Computed values

With DFT-r2SCAN, we obtain for the (10-10) facet of hexagonal CaAg₂In (No. 194) (12.3 Å film) a mean nearest-neighbor separation of 2.889 Å, a film thickness (nucleus to nucleus) of 10.87 Å and a shortest interatomic distance of 2.787 Å.
With DFT-r2SCAN, we obtain for the (001) facet of tetragonal Y₅Bi₄S (No. 87) (12.3 Å film) a mean nearest-neighbor separation of 2.972 Å, a film thickness (nucleus to nucleus) of 9.816 Å and a shortest interatomic distance of 2.788 Å.
Calculations on a film with its surfaces parallel to the (101) planes of FePt₄Pd (about 11 Å thick, with Ni for the outermost Pt) with DFT-PBEsol yield a mean nearest-neighbor separation of 2.544 Å, a thickness between the outermost atoms of 9.097 Å and a separation between a replacement atom and the closest atom in the rest of the thin film of 2.414 Å.
With HSE06+D3, we obtain for a two-dimensional crystal of monoclinic Sb₆STe₈ (No. 8) (1 layer) a mean nearest-neighbor separation of 2.916 Å, a thickness between the outermost atoms of 7.405 Å and a cell length a of 7.274 Å.
With DFT-r2SCAN, we obtain for the (100) surface of U2W (I4/mmm) (5.1 Å film) a mean nearest-neighbor separation of 2.719 Å, a film thickness (nucleus to nucleus) of 3.161 Å and a shortest interatomic distance of 2.681 Å.
With DFT-PBEsol, we obtain for a film with its surfaces parallel to the (10-11) planes of IrRh₂In₄ (about 8 Å thick (on the ordered crystal's own axes), with Ga for the outermost In) a mean nearest-neighbor separation of 2.537 Å, a thickness between the outermost atoms of 6.060 Å and a separation between a replacement atom and the closest atom in the rest of the thin film of 2.418 Å.
With DFT-r2SCAN, we obtain for the (11-20) facet of rhombohedral B₂PSb (No. 160) (3.5 Å film) a mean nearest-neighbor separation of 1.974 Å, a film thickness (nucleus to nucleus) of 2.540 Å and a shortest interatomic distance of 1.826 Å.
Calculations on the (0001) surface of ZrTi6Ge4 (R-3m) (21.1 Å film) with DFT-r2SCAN yield a mean nearest-neighbor separation of 2.689 Å, a film thickness (nucleus to nucleus) of 19.69 Å and a shortest interatomic distance of 2.661 Å.
Calculations on the (010) facet of orthorhombic Fe₄Co₄PtNi (No. 38) (3.6 Å film) with DFT-PBEsol yield a mean nearest-neighbor separation of 2.389 Å, a film thickness (nucleus to nucleus) of 2.184 Å and a shortest interatomic distance of 2.325 Å.
With DFT-r2SCAN, we obtain for the (100) surface of Ag2Zn3Ga2 (C2/m) (17.3 Å film) a mean nearest-neighbor separation of 2.673 Å, a film thickness (nucleus to nucleus) of 15.91 Å and a shortest interatomic distance of 2.550 Å.
With DFT-r2SCAN, we obtain for the (110) facet of cubic SnAu (No. 221) (7.4 Å film) a mean nearest-neighbor separation of 2.992 Å, a film thickness (nucleus to nucleus) of 5.066 Å and a shortest interatomic distance of 2.933 Å.
Calculations on the (100) surface of Nb8Ir (I4/mmm) (14.5 Å film) with DFT-r2SCAN yield a mean nearest-neighbor separation of 2.764 Å, a film thickness (nucleus to nucleus) of 12.84 Å and a shortest interatomic distance of 2.671 Å.
Calculations on the (110) facet of tetragonal Mg₄ZrZn₅ (No. 123) (9.1 Å film) with DFT-r2SCAN yield a mean nearest-neighbor separation of 2.798 Å, a film thickness (nucleus to nucleus) of 7.545 Å and a shortest interatomic distance of 2.773 Å.
Calculations on the (100) facet of orthorhombic In₃PAs₂ (No. 44) (8.5 Å film) with DFT-r2SCAN yield a mean nearest-neighbor separation of 2.566 Å, a film thickness (nucleus to nucleus) of 7.020 Å and a shortest interatomic distance of 2.522 Å.
Calculations on the (101) surface of La4RhPd (P4/mcc) (9.5 Å film) with DFT-r2SCAN yield a mean nearest-neighbor separation of 2.795 Å, a film thickness (nucleus to nucleus) of 8.433 Å and a shortest interatomic distance of 2.497 Å.
Calculations on a film with its surfaces parallel to the (11-20) planes of CsPtF₆ (about 8 Å thick (on the ordered crystal's own axes), with Br for the outermost F) with DFT-PBEsol yield a mean nearest-neighbor separation of 2.177 Å, a thickness between the outermost atoms of 8.313 Å and a separation between a replacement atom and the closest atom in the rest of the thin film of 2.382 Å.
Calculations on the (100) facet of tetragonal HfNb₂Si₂ (No. 127) (6.8 Å film) with DFT-r2SCAN yield a mean nearest-neighbor separation of 2.553 Å, a film thickness (nucleus to nucleus) of 5.293 Å and a shortest interatomic distance of 2.431 Å.
Calculations on the (100) facet of orthorhombic SrMgPtGa₂ (No. 44) (4.4 Å film) with DFT-r2SCAN yield a mean nearest-neighbor separation of 2.627 Å, a film thickness (nucleus to nucleus) of 3.889 Å and a shortest interatomic distance of 2.445 Å.
With DFT-r2SCAN, we obtain for the (110) facet of monoclinic Rb₃As₂ (No. 15) (6.3 Å film) a mean nearest-neighbor separation of 3.023 Å, a film thickness (nucleus to nucleus) of 4.654 Å and a shortest interatomic distance of 2.461 Å.
Calculations on the (100) facet of orthorhombic Ga₅PSb₄ (No. 44) (4.2 Å film) with DFT-r2SCAN yield a mean nearest-neighbor separation of 2.486 Å, a film thickness (nucleus to nucleus) of 3.062 Å and a shortest interatomic distance of 2.289 Å.
Calculations on the (110) facet of orthorhombic TaSi₂C₃ (No. 36) (14.7 Å film) with DFT-r2SCAN yield a mean nearest-neighbor separation of 1.884 Å, a film thickness (nucleus to nucleus) of 13.24 Å and a shortest interatomic distance of 1.792 Å.
Calculations on the (101) facet of tetragonal Y₅CuGa₄ (No. 123) (13.7 Å film) with DFT-r2SCAN yield a mean nearest-neighbor separation of 2.930 Å, a film thickness (nucleus to nucleus) of 12.82 Å and a shortest interatomic distance of 2.659 Å.
With DFT-r2SCAN, we obtain for the (100) surface of Pd3Sn (I4/mmm) (4.1 Å film) a mean nearest-neighbor separation of 2.716 Å, a film thickness (nucleus to nucleus) of 2.265 Å and a shortest interatomic distance of 2.704 Å.
With DFT-PBEsol, we obtain for a film with its surfaces parallel to the (100) planes of Co₃PtPd₂ (about 11 Å thick (on the ordered crystal's own axes), with Ir for the outermost Pd) a mean nearest-neighbor separation of 2.480 Å, a thickness between the outermost atoms of 9.102 Å and a separation between a replacement atom and the closest atom in the rest of the thin film of 2.417 Å.